MoWZn12 (R-3m) (under biaxial strain of -1.5% in the (0001) plane) was studied in PBE, where its largest atomic spin magnetic moment equals 0.137 μ_B, its ΔE vs. the undeformed cell equals 6.084 meV per atom and its direction-averaged in-plane stress σip (positive for tension) equals -3.635 GPa.